{"compound": "rhombohedral Cd2Zn3S2Se3", "space_group": "#160", "system": "under biaxial strain of -1% in the (11-20) plane", "method": "HSE06", "computed VBM–CBM gap [eV]": 1.76}
{"compound": "rhombohedral BeMg2Zn2Te5", "space_group": "#160", "system": "under uniaxial strain of -1.2% in the [1-100] direction", "method": "PET-OMAD-S+D3(BJ) (machine-learned potential)", "strain energy per atom [meV per atom]": 0.590, "uniaxial stress (tension positive) [GPa]": -0.599}
{"compound": "monoclinic TiPt2S6", "space_group": "#12", "method": "rVV10", "remark": "without LO-TO splitting", "top zone-centre optical mode [cm⁻¹]": 332}
{"compound": "Rh7Co", "space_group": "Fm-3m", "method": "PBEsol", "remark": "not the ground state", "computed VBM–CBM gap [eV]": 0.00}
{"compound": "hexagonal Mg4PtPdGe2", "space_group": "#187", "method": "r2SCAN+SOC", "formation energy from the elements [eV/atom]": -0.52}
{"compound": "rhombohedral Zr5C", "space_group": "#166", "method": "PET-OMAD-S (machine-learned potential)", "C44 [GPa]": 6.64, "Poisson's ratio (Voigt–Reuss–Hill average)": 0.409, "polycrystalline P-wave velocity [km/s]": 4.156, "transverse acoustic velocity vT in polycrystalline form [km/s]": 1.630, "Debye temperature derived from elastic moduli [K]": 203.7}
{"compound": "trigonal BaSr2ZrAl2O9", "space_group": "#164", "method": "HSE12+SOC", "volume [Å³/atom]": 12.2}
{"compound": "BaRhCl6", "space_group": "R-3m", "method": "AM05", "magnetic moment per atom [μB per atom]": 0.07}